Simulation summary

With r2SCAN+rVV10, we obtain for the etch step (*Ge)(*GeF)2GeF + NH3(g) → (*Ge)(*GeF)2Ge(NH2) + HF(g) (NH3 replacing F) on Ge(110) with every top Ge atom bearing a single F (1.36 nm² cell) a zero-point correction to the activation barrier (from the adsorbed state) of -0.11 eV, a zero-point correction to the transition-state energy (relative to the separated reactants) of 0.01 eV, a zero-point correction to the adsorption energy before reaction of 0.13 eV and a zero-point correction to the reaction energy (from the separated reactants to the separated products) of -0.04 eV.

Calculations on interstitial H near the interface of Al2O3 on cation-terminated In0.5Ga0.5As(001) (0.4 Å into the amorphous Al2O3 from interface 1, the upper cation-terminated (001) face of In0.5Ga0.5As against Al2O3, bonded to 1 O at charge +1, bonded to 1 In at charge -1) with TASK (remark: one site in one model; includes a wider rearrangement of the stack; the H stays a proton, with its electrons on the stack's own atoms; not converged with the cell's size; a charge may be bound only by the small cell; the same calculation in HSE06 missed its lab check) yield an effective correlation energy U (charge 0) of -1.15 eV.